DFT results

According to PBE+D3(BJ), a two-dimensional (2D) nanosheet of InGaSe2 in P63mc (2-layer-thick film) has a hole effective mass (harmonic mean over directions) of 1.953 m0.

At the GGA-PBE level, a neutral Hf-on-Zr antisite in HfZrH4 in C2/m (24-atom cell) shows a density of states within about 0.4 eV of the Fermi energy of 0.219 states/eV per atom.

At the MS2 level, a (110) film of Ta (about 9 Å thick, with Ti for the outermost Ta) shows a magnetic moment of 0.8 Bohr magnetons per atom.

According to GGA-PBEsol, the neutral Co self-interstitial (Co_{i}) in CoNiSi4 in R-3m (supercell of 24 atoms) has a density of states within about 0.4 eV of the Fermi energy of 0.219 states/eV per atom.

According to GGA-PBEsol, the (110) facet of CrTi3ZrN5 in I4mm (6.4 Å thick film) has a density of states within about 0.2 eV of the Fermi energy of 0.363 states/eV per atom, a DOS spin polarization near E_F of -4.53 % and a maximum local spin moment of 2.291 μB.

At the MACE-MPA-0 (machine-learned potential) level, Mg2Zn3CdO6 in Cm shows a Hill-averaged shear modulus G_H of 34.92 GPa, an isotropic Young's modulus in the Voigt–Reuss–Hill (VRH) scheme of 94.90 GPa, a highest zone-center phonon frequency of the computed cell of 553.6 cm^-1 and an E_mix (ref. MgZn2O3 and MgCd2O3, both Cm) of 14.59 meV atom⁻¹.

According to PET-OMat-S (machine-learned potential), K5Cl3Br2 in Immm has a lowest zone-center optical phonon frequency (negative if imaginary) of 46.44 cm^-1.

At the GGA-PBE level, the (001) surface of W2MoSi6 in C222 (6.6 Å film) shows a work function Φ of 4.3 eV.

At the GGA-PBEsol level, a Ba atom occupying a Cs lattice site (BaCs) in cubic perovskite CsCdF3 (1/8 substitution) shows a lattice parameter a of 4.482 Å, a mean dopant–neighbour distance over the 12 closest atoms of 2.932 Å and a ΔV/V (per-atom volumes) of 0.964 %.

At the WC level, Sr2SnS4 in Ama2 shows a computed maximum gap around the Fermi energy of 2.450 eV and a computed highest occupied to lowest unoccupied eigenvalue gap of 2.450 eV.

According to PET-OMat-S (machine-learned potential), the (100) facet of Ni2Cu in I4/mmm (3.7 Å thick film) has a surface energy γ of 2.2 J/m².

According to GGA-PBE, Ge substituting for N (site 2 of 2) in beta-Si3N4 in P63/m (1 in 16) (remark: doubtful) has a net μ_spin per cell of 0.374 μB and a maximum local spin moment of 0.065 μB.